Calculated properties

Ru2Al3 in I4/mmm, Mo impurity, chemical-potential range limited by precipitation of the pure elements or by vacancies forming spontaneously, without other compounds as competing phases
functional: PBEsol on r2SCAN geometries
remark: the same calculation in r2SCAN missed its lab check
equilibrium activation energy Q for diffusion via Al vacancies in the Ru-rich limit, measured from its lowest-energy site: 2.84 eV
equilibrium E_a for Al-vacancy-assisted diffusion from the ground-state site, Al-rich: 4.91 eV

PtAl2 in Fm-3m, dissolved Ti, rich limits set by the pure elements or spontaneous vacancies, ignoring other compounds
functional: optB86b-vdW on r2SCAN geometries
remark: the same calculation in r2SCAN missed its lab check
equilibrium activation energy Q for diffusion via Al vacancies in the Pt-rich limit, measured from its lowest-energy site: 1.99 eV
equilibrium E_a for Al-vacancy-assisted diffusion from the ground-state site, Al-rich: 3.31 eV